We ran r2SCAN on the (100) surface of ScSr<sub>2</sub>O<sub>3</sub>F (P4/nmm) (10.1 Å film) and found that its calculated lowest direct band-gap energy E<sub>dir</sub> is 3.539 eV. When Zr4Pt2Pd2AlGa3 (Imm2) is calculated with HSE06 (remark: doubtful: it includes the strain energy of another functional's geometry), the mixing energy relative to Zr<sub>2</sub>PtPdGa<sub>2</sub> and Zr<sub>2</sub>PtPdAl<sub>2</sub> in the P-6m2 structure is -5.097 meV/atom. When ordered Hf<sub>0.25</sub>Zr<sub>0.25</sub>Ti<sub>0.5</sub>NiSi (Cm) is calculated with PBEsol, the E<sub>f</sub> is -0.4 eV per atom. When a neutral Ti vacancy in HfTi4N4 (I4/m) (36-atom cell, from the pure elements) is calculated with r2SCAN, the formation energy is 3.2 eV. We ran HSE06 on lanthanum-site yttrium (Y<sub>La</sub>) in monoclinic lanthanum tantalate (P2<sub>1</sub>/c) (12.5% Y) and found that its calculated largest energy gap near the Fermi level is 5.095 eV and its calculated HOMO-LUMO energy gap ΔE<sub>HL</sub> is 5.095 eV. We ran r2SCAN on CuYSrSeTe<sub>2</sub> (Cmcm) and found that its V/N is 28 Å^3/atom. When Pb substituting for Sn in Mg2SnGeN4 (Pmn21) (1 in 4) is calculated with HSE06, the calculated largest energy gap near the Fermi level is 2.482 eV and the calculated HOMO-LUMO energy gap ΔE<sub>HL</sub> is 2.482 eV. We ran SevenNet-l3i5 (machine-learned potential) on oxygen-site selenium (Se<sub>O</sub>) (4-fold site) in orthorhombic lanthanum titanium trioxide (1 in 24) and found that its substitutional energy is 4.9 eV. When ordered K<sub>0.5</sub>Na<sub>0.5</sub>GeAs (P3m1) is calculated with PET-OMAD-S (machine-learned potential), the Hill shear modulus is 19.76 GPa, the polycrystalline Young's modulus (Hill) is 49.26 GPa, the C<sub>11</sub> is 67.75 GPa, the C<sub>12</sub> is 20.03 GPa, the C<sub>13</sub> is 18.33 GPa and the C<sub>33</sub> is 47.07 GPa. When the (10-10) surface of Sc3ZnGa3Ge2 (P-62m) (11.8 Å film) is calculated with r²SCAN+D3(BJ), the mean density of states in a window of roughly ±0.2 eV centred on E<sub>F</sub> is 0.396 states/eV per atom. When Zn8S4Se3Te (P3m1) is calculated with HSE06, the cell length a is 3.973 angstrom and the unit-cell parameter c is 25.98 angstrom. When the (010) surface of Nb<sub>2</sub>Cu<sub>3</sub>O<sub>8</sub> (P-1) (9.6 Å film) is calculated with HSE06 (remark: not the ground state), the ionization potential (IP) is 2.7 eV. We ran HSE06 on the (010) surface of Ni<sub>5</sub>Ru (Pmmn) (11.2 Å film) (remark: doubtful: it includes the strain energy of another functional's geometry) and found that its γ<sub>surf</sub> is 1.8 J m-2. When the (001) surface of Mn<sub>3</sub>P (Cmcm) (8.6 Å film) is calculated with r²SCAN+rVV10 (remark: not the ground state), the work function φ is 3.9 eV. When a (11-20) thin film of KCs<sub>2</sub>I<sub>3</sub> (about 10 Å thick ({110} on the underlying cubic axes), with Tl for the outermost Cs) is calculated with r2SCAN, the calculated band gap is 3.5 eV. We ran HSE06 on a neutral carbon interstitial defect (C<sub>i</sub>) in SnGa<sub>4</sub>Zn<sub>3</sub>Ca<sub>2</sub> (P-4m2) (30-atom cell, from the pure elements) (remark: doubtful: it includes the strain energy of another functional's geometry) and found that its formation energy is 3.0 eV. When a neutral manganese-on-copper antisite defect (Mn<sub>Cu</sub>) (4-fold site) in Cu<sub>3</sub>Mn<sub>3</sub>Se<sub>8</sub> (R-3m) (28-atom cell) is calculated with PBEsol, the mean density of states in a window of roughly ±0.4 eV centred on E<sub>F</sub> is 0.626 states/eV per atom, the spin polarization near E<sub>F</sub> is -15.64 %, the total spin magnetic moment of the cell is 18.85 μ_B and the maximum site-projected spin moment is 3.466 μ_B. When the (11-20) surface of ordered Mg<sub>0.5</sub>Hg<sub>0.5</sub>Te (P3m1) (6.9 Å film) is calculated with HSE06, the average nearest-neighbour interatomic distance is 2.759 angstrom, the slab thickness between the outermost nuclei is 5.024 angstrom and the shortest interatomic distance d<sub>min</sub> is 2.725 angstrom. We ran MACE-MPA-0 (machine-learned potential) on strontium pyrotantalate (C2/m) and found that its compression modulus is 75 GPa. When the (100) surface of melilite-type CuBa<sub>2</sub>Ge<sub>2</sub>O<sub>7</sub> (8.5 Å film) is calculated with HISS, the maximum site-projected spin moment is 0.712 μ_B. We ran HSE06 on a neutral indium-site vacancy (V<sub>In</sub>) in InMn<sub>4</sub>Nb (F-43m) (24-atom cell, from the pure elements) (remark: doubtful: it includes the strain energy of another functional's geometry) and found that its formation energy is 3.6 eV. When Ru substituting for Ta in BaTa2O6 (P-31m) (16.7% Ru) is calculated with PBEsol, the total spin magnetic moment of the cell is 3.001 μ_B and the maximum site-projected spin moment is 1.974 μ_B. When CsB<sub>3</sub>H<sub>3</sub> (Fm-3m) is calculated with HSE06, the calculated largest energy gap near the Fermi level is 5.211 eV and the calculated HOMO-LUMO energy gap ΔE<sub>HL</sub> is 5.211 eV. We ran r2SCAN on calcium-site zirconium (Zr<sub>Ca</sub>) in Pd<sub>6</sub>YCa (P4/mmm) (1 in 4) and found that its cell length a is 4.088 angstrom, its unit-cell parameter c is 8.139 angstrom, its mean distance between the dopant and its 12 nearest neighbours is 2.829 angstrom and its relative change in mean atomic volume is -0.961 %. When a sheet of Bi2Sb2S3Te3 (P2/m) (3 layers) is calculated with rVV10, the ionization potential (IP) is 5.3 eV. We ran PBEsol on the (110) surface of Pd2In (C2/m) (14.7 Å film) and found that its calculated band gap is 0.0 eV. When Sn<sub>3</sub>Se<sub>4</sub> (C2/m) is calculated with HSE06, the mean density of states in a window of roughly ±0.2 eV centred on E<sub>F</sub> is 0.337 states/eV per atom. We ran rVV10 on germanium-site aluminum (Al<sub>Ge</sub>) in GeSb<sub>4</sub>Se<sub>4</sub> (P-3m1) (25% Al) and found that its calculated HOMO-LUMO energy gap ΔE<sub>HL</sub> is 0.000 eV. We ran HSE06 on the (10-11) surface of Cu<sub>2</sub>Ni<sub>2</sub>Ru (R-3m) (6.6 Å film) (remark: doubtful: it includes the strain energy of another functional's geometry) and found that its γ<sub>surf</sub> is 2.2 J m-2. We ran GAM on a neutral Ti vacancy (site 1 of 2) in Ti3MnPt12 (P4/mmm) (32-atom cell) and found that its mean density of states in a window of roughly ±0.4 eV centred on E<sub>F</sub> is 0.652 states/eV per atom, its spin polarization near E<sub>F</sub> is 6.94 %, its total spin magnetic moment of the cell is 9.621 μ_B and its maximum site-projected spin moment is 4.058 μ_B. We ran DD-RSH-CAM on Pd substituting for In in orthorhombic InS (Pnnm) (1 in 16) and found that its total spin magnetic moment of the cell is 1 μ_B and its maximum site-projected spin moment is 0.605 μ_B. We ran r2SCAN on the (11-20) surface of NiPtCoFe (R3m) (6.5 Å film) and found that its γ<sub>surf</sub> is 2.0 J m-2.